Simulation summary

| crystal | symmetry | theory | remark | incompressibility [GPa] | experiment |
|---|---|---|---|---|---|
| ordered Sn0.25Si0.75BiS | P1, #1 | PET-OMat-S+D3(BJ) (machine-learned potential) | - | 24 | - |
| Nb2O8TiW | Cmmm, #65 | PBEsol | - | 256 | - |
| AgSe2Y | C2/m, #12 | PET-OMAD-S (machine-learned potential) | - | 43 | - |
| As2Au5Sn | Immm, #71 | PBEsol | - | 115 | - |
| MoNb2V3 | R-3m, #166 | SevenNet-0 (machine-learned potential) | - | 196 | - |
| Li2NbO4Tl | I-42m, #121 | PBEsol | - | 56 | - |
| Bi2CdO4 | C2/m, #12 | PBEsol | - | 55 | - |
| AsITe | P3m1, #156 | rev-vdW-DF2 | - | 26 | - |
| AlBInSb3 | Cc, #9 | LDA | - | 62 | - |
| Ti | Im-3m | PET-OMat-S (machine-learned potential) | doubtful: the cell is unstable against strain in DFT | 94 | bulk modulus 89.6 GPa (β, adiabatic, just above the transformation temperature to the β-phase) |
| FeSi5 | I4/mcm, #140 | r2SCAN | - | 148 | - |
| CaGePd2Si | P4/nmm, #129 | PBEsol | - | 110 | - |
| Cu2In4LuY | Amm2, #38 | MACE-MPA-0 (machine-learned potential) | - | 72 | - |
| ordered Hf0.5Zr1.5SnAs | P3m1, #156 | PBEsol | - | 112 | - |
| AlBa2Pb | R3m, #160 | PET-OMat-S (machine-learned potential) | - | 14 | - |
| Ag2MgSn | P4/mmm, #123 | HISS | - | 71 | - |